DFT results

[PET-OMat-S (machine-learned potential)] Nb2Pt2S7Br [Cm, #8], pair in the far arrangement (remark: doubtful: it includes the strain energy of another functional's geometry): interaction energy of the pair (negative for attraction) = 1.211 eV
[PBEsol+D3(BJ)] Rb5SrK2Zn4Ge4 [P1, #1], intermediate defect pair (remark: doubtful: it includes the strain energy of another functional's geometry): interaction energy of the pair (negative for attraction) = -0.204 eV
[r2SCAN+D3(BJ)] Nb3W9S16Cl2Te6 [P3, #143], near configuration (remark: doubtful: the cells may differ in a second way, such as a distortion that only some of them made, so their differences needn't come from the stated change): interaction energy of the pair (negative for attraction) = 0.703 eV
[DFT-PBEsol] NbZn7Se8 [Cm], close pair (remark: doubtful: the cells may be in different spin or electronic states, so their differences needn't come from the stated change): interaction energy of the pair (negative for attraction) = -0.728 eV
[r2SCAN+D3(BJ)-ATM+SOC] As14Be2Te19 [P1, #1], near configuration (remark: doubtful: it includes the strain energy of another functional's geometry): interaction energy of the pair (negative for attraction) = -2.062 eV
[N12] K6Pt3Ge2C16N18 [P1, #1], pair in the far arrangement (remark: doubtful: it includes the strain energy of another functional's geometry): interaction energy of the pair (negative for attraction) = -0.720 eV
[DFT-r2SCAN] CdCu5As2S6Se2 [P1, #1], near configuration (remark: doubtful: the reference from which the result counts may be unsound): interaction energy of the pair (negative for attraction) = 0.011 eV
[DFT-HSE06] Ru10CuRh5Pt4 [Cm, #8], intermediate defect pair (remark: doubtful: it includes the strain energy of another functional's geometry): interaction energy of the pair (negative for attraction) = -0.020 eV
[DFT-HSE06] Pd13Pt2Au18 [C2], far pair (remark: doubtful: it includes the strain energy of another functional's geometry): interaction energy of the pair (negative for attraction) = 0.040 eV
[MACE-MPA-0 (machine-learned potential)] CrFe8Ge3 [C2, #5], pair in the far arrangement (remark: doubtful: the cell, or its vacuum, may be too small for this result): interaction energy of the pair (negative for attraction) = 0.001 eV
[HSEsol] Mg4Pd9AuP4 [Cm, #8], pair in the far arrangement (remark: doubtful: it includes the strain energy of another functional's geometry): interaction energy of the pair (negative for attraction) = 0.743 eV
[DFT-r2SCAN] W4SiSe7 [P-6m2, #187], near configuration (remark: doubtful: it includes the strain energy of another functional's geometry): interaction energy of the pair (negative for attraction) = -0.810 eV
[SevenNet-l3i5 (machine-learned potential)] Ge3Ga2Si31 [Fmm2], far pair: interaction energy of the pair (negative for attraction) = 0.067 eV
[DFT-HSE06] Sc4CdGa11 [Ama2, #40], pair in the far arrangement (remark: doubtful: it includes the strain energy of another functional's geometry): interaction energy of the pair (negative for attraction) = 0.037 eV
[r2SCAN-L] Y4Zn2Ge2AsN7 [P1, #1], intermediate defect pair (remark: doubtful: it includes the strain energy of another functional's geometry): interaction energy of the pair (negative for attraction) = 2.657 eV
[PET-OMat-S (machine-learned potential)] Co17Sb [P-6m2, #187], pair in the far arrangement: interaction energy of the pair (negative for attraction) = -0.016 eV
[B1WC] RuSi7Ge8 [Cm, #8], near configuration (remark: doubtful: it includes the strain energy of another functional's geometry): interaction energy of the pair (negative for attraction) = 0.221 eV
[DFT-PBEsol] Mg7PbGe4 [Cm, #8], pair in the far arrangement (remark: doubtful: the cells may differ in a second way, such as a distortion that only some of them made, so their differences needn't come from the stated change): interaction energy of the pair (negative for attraction) = -0.733 eV
[BEEF-vdW] Zn4AuP7 [P1, #1], near configuration (remark: doubtful: it includes the strain energy of another functional's geometry): interaction energy of the pair (negative for attraction) = -0.542 eV
[AM05] Sn2Si6C2Ge5P [P1, #1], near configuration (remark: doubtful: it includes the strain energy of another functional's geometry): interaction energy of the pair (negative for attraction) = 0.087 eV
[DFT-HSE06] LaPd4Zn7Ga [Cm, #8], near configuration (remark: doubtful: it includes the strain energy of another functional's geometry): interaction energy of the pair (negative for attraction) = -0.093 eV
[r2SCAN+SOC] Cu4Hg2Sn2Te7I [Cm, #8], pair in the far arrangement (remark: doubtful: it includes the strain energy of another functional's geometry): interaction energy of the pair (negative for attraction) = -0.160 eV
[HISS] Pd6Se7Cl [P21/m, #11], intermediate defect pair (remark: doubtful: it includes the strain energy of another functional's geometry): interaction energy of the pair (negative for attraction) = -0.709 eV
[HISS] Al27Cu2Ni16 [Cm], middle pair (remark: doubtful: it includes the strain energy of another functional's geometry): interaction energy of the pair (negative for attraction) = 0.014 eV
[DFT-PBEsol] Ag4Zn2Sn2S2Te5I [P1, #1], intermediate defect pair (remark: doubtful): interaction energy of the pair (negative for attraction) = -0.162 eV
[DFT-PBEsol] Ga13Pb2Al10N25 [P1, #1], intermediate defect pair: interaction energy of the pair (negative for attraction) = -0.245 eV
[DFT-PBEsol] Ta4CrMo5C4N6 [P3m1, #156], pair in the far arrangement (remark: doubtful: the cells may differ in a second way, such as a distortion that only some of them made, so their differences needn't come from the stated change): interaction energy of the pair (negative for attraction) = 0.207 eV
[MS-B86bl] Ta2AlRh5 [Fmm2, #42], near configuration (remark: doubtful: it includes the strain energy of another functional's geometry): interaction energy of the pair (negative for attraction) = 0.681 eV
[DFT-HSE06] Ga3Al2B10P15 [P1, #1], near configuration (remark: doubtful: the reference from which the result counts may be unsound): interaction energy of the pair (negative for attraction) = 0.163 eV
[DFT-HSE06] Ti5NbNi6Ag3 [Cmmm, #65], intermediate defect pair (remark: doubtful: it includes the strain energy of another functional's geometry): interaction energy of the pair (negative for attraction) = -0.074 eV
[HSE12] Al2In13Ga9Se24 [P31m, #157], intermediate defect pair (remark: doubtful: it includes the strain energy of another functional's geometry): interaction energy of the pair (negative for attraction) = 0.160 eV
[DFT-HSE06] Mg9Zr3Zn2Cu22 [P31m, #157], intermediate defect pair (remark: doubtful: it includes the strain energy of another functional's geometry): interaction energy of the pair (negative for attraction) = -0.069 eV